First-principles data

monoclinic rhodium trifluoride (space group C2/c); r²SCAN; electron mass (at 4° from the normal to the bc plane): 0.32 m_e; electron mass (at 4° from c): 5.5 m_e; electron mass (along b): 8.9 m_e
TlOs(SO4)2 (space group C2/m); r²SCAN; electron mass (at 11° from c): 31 m_e; electron mass (along b): 35 m_e
InBF4 (space group Pnma); r²SCAN; electron mass (along b): 0.67 m_e; electron mass (along c): 0.73 m_e; electron mass (along a): 1.0 m_e
monoclinic copper sulfate (space group C2/c); r²SCAN; electron mass (at 3° from c): 12 m_e; electron mass (at 3° from the normal to the bc plane): 32 m_e; electron mass (along b): 39 m_e
monoclinic thallium protactinium telluride (Tl2PaTe3) (space group C2/m); r2SCAN+rVV10; electron mass (along a): 4.4 m_e; electron mass (normal to the ab plane): 7.5 m_e; electron mass (along b): 9.2 m_e
orthorhombic strontium yttrium copper telluride (SrYCuTe3) (space group Cmcm); r2SCAN+rVV10; electron mass (along a): 0.30 m_e; electron mass (along b): 0.95 m_e; electron mass (along c): 0.99 m_e
monoclinic strontium arsenide (Sr3As14) (space group P21/c); r2SCAN+rVV10; electron mass (at 9° from [10−1]): 0.39 m_e; electron mass (at 27° from [101]): 0.87 m_e; electron mass (along b): 1.6 m_e
orthorhombic rubidium promethium fluoride (RbPmF4) (space group Pnma); r²SCAN; electron mass (along b): 0.52 m_e; electron mass (along a): 0.63 m_e; electron mass (along c): 0.83 m_e
monoclinic potassium lead scandium oxide (K2PbSc2O6) (space group C2/m); r²SCAN; electron mass (along b): 0.69 m_e; electron mass (at 5° from a): 0.73 m_e; electron mass (at 5° from the normal to the ab plane): 1.4 m_e
monoclinic Pt2GeO6 (space group C2/m); r2SCAN+rVV10; electron mass (at 30° from [101]): 0.60 m_e; electron mass (along b): 1.2 m_e; electron mass (at 11° from [10−1]): 1.8 m_e
C9H9BrCuN5 (space group P-1); r2SCAN+rVV10; electron mass (at 15° from [1−10]): 1.9 m_e; electron mass (at 18° from [110]): 3.3 m_e; electron mass (at 9° from the normal to the ab plane): 10 m_e
eakerite (Ca2Al2SnSi6O18(OH)2·2H2O); r²SCAN; electron mass (at 14° from the normal to the bc plane): 0.53 m_e; electron mass (along b): 0.54 m_e; electron mass (at 14° from c): 0.60 m_e
monoclinic cesium tetrabromomercurate (space group P21/c); r2SCAN+rVV10; electron mass (at 13° from the normal to the bc plane): 0.61 m_e; electron mass (along b): 0.62 m_e; electron mass (at 13° from c): 0.72 m_e
AgAl2OCl5 (space group Pbca); r²SCAN; electron mass (along b): 0.50 m_e; electron mass (along a): 0.51 m_e; electron mass (along c): 0.52 m_e
monoclinic cesium silver manganese chloride (CsAgMnCl4) (space group P21/m); r2SCAN+U+rVV10; electron mass (at 7° from the normal to the bc plane): 0.45 m_e; electron mass (along b): 0.46 m_e; electron mass (at 7° from c): 0.52 m_e
triclinic silver(II) triflate (space group P-1); r2SCAN+rVV10; electron mass (along a): 2.3 m_e